{"compound": "Na2HgGeSe4(301) slab", "space_group": "I-42m", "method": "DFT (r2SCAN)", "surface energy [J/m²]": 0.30}
{"compound": "NaSi2O4(OH)", "space_group": "C2/m", "method": "DFT (r2SCAN)", "magnetic moment [μB per atom]": 0.00}
{"compound": "BiMgO3", "space_group": "R3", "method": "hybrid DFT (HSE06)", "calculated least direct gap [eV]": 2.63}
{"compound": "Ti3Sn7O20", "space_group": "Cmmm", "method": "AMSET (on r2SCAN's bands)", "mobility of electrons in the cell [cm²/(V s)]": 15.1, "mobility of holes in the cell [cm²/(V s)]": 21.3}
{"compound": "B1 KI", "method": "DFT (r2SCAN)", "shear modulus [GPa]": 7, "Young's modulus [GPa]": 17, "experiment": "shear modulus 5.96 GPa (NaCl structure, polycrystal, 298 K, Voigt-Reuss-Hill average of single-crystal constants, from single-crystal elastic constants), Young's modulus 15.34 GPa (NaCl structure, polycrystal, 298 K, Voigt-Reuss-Hill average of single-crystal constants, from single-crystal elastic constants)"}
{"compound": "LuSb3O9", "space_group": "Cc", "method": "hybrid DFT (HSE06)", "calculated least direct gap [eV]": 3.28}
{"compound": "PbCrO(BO3)", "space_group": "Pnma", "method": "hybrid DFT (HSE06)", "magnetic moment [μB per atom]": 0.00}
{"compound": "PdPS", "space_group": "Pbcn", "method": "r2SCAN+rVV10", "bulk modulus [GPa]": 71}
{"compound": "BaS2", "space_group": "C2/c", "method": "diffusion Monte Carlo on cohesion (with LDA's fixed nodes, against r2SCAN+rVV10)", "correction by diffusion Monte Carlo to the cohesive energy [eV per atom]": -0.24}
{"compound": "Ti2ZnN(001) slab", "space_group": "Cmcm", "method": "DFT (r2SCAN)", "work function [eV]": 3.85}
{"compound": "La3Ge2Si2", "space_group": "C2/m", "method": "DFT (r2SCAN)", "formation energy [eV per atom]": -0.86}
{"compound": "Rb2SrCl4", "space_group": "Pbam", "method": "diffusion Monte Carlo on cohesion (with LDA's fixed nodes)", "cohesive energy by diffusion Monte Carlo [eV per atom]": 3.73}